{"compound": "diamond cubic Si", "space_group": "Fd-3m, No. 227", "system": "interstitial hydrogen atom adjacent to a substitutional bismuth atom, charge 0, atom: Bi with 4 Si at 2.64 to 2.90 Å, part of the defect", "method": "PBEsol ΔSCF on r2SCAN geometries", "remark": "such values missed their lab check, which had only other elements; one k-point can split like atoms by about 0.3 eV; the frozen core may make Bi's shifts too large", "Bi 4f core-level shift with respect to Bi_Si in the +1 charge state [eV]": -0.72}